At the LDA level, perovskite (CaTiO<sub>3</sub>)_8 containing 4 Ca-site La and 4 Ti-site Al (one quasi-random atomic arrangement, lattice vectors frozen at their stress-free values, symmetry P1, pseudo-cubic axes a, b, c from shortest to longest, one domain at 0 K) (remark: the same calculation in r2SCAN+rVV10 missed its lab check; the perovskite cell's tilts and polarity may come from its cation order; r2SCAN+rVV10 overestimates undoped CaTiO3's permittivity) shows a lowest principal static permittivity of 35.7, a middle principal static permittivity of 43.4 and a highest principal static permittivity of 45.1.
According to r2SCAN, a Si dangling bond (backed by three Si) with added OH near the interface of Al2O3 on Si(001) (d = 0.9 Å into Si, interface 1: upper Si(001)/Al<sub>2</sub>O<sub>3</sub>) (remark: one site in one model; the site was built around H, so may be tight; a lower structure may be missing; the passivant also bonds to other atoms; not checked against measurements) has a passivation reaction energy (negative if exothermic) exchanging atoms with O2 molecules and H2 molecules (Fermi level at mid-gap of Si) of -4.16 eV and a passivation reaction energy (negative if exothermic) from H2O, releasing 1/2 H2 (Fermi level at mid-gap of Si) of -1.67 eV.